With HSE06, we obtain for rhombohedral PbZnO3 in R-3, No. 148 an energy relative to the R3c ordering of 26.15 meV atom⁻¹.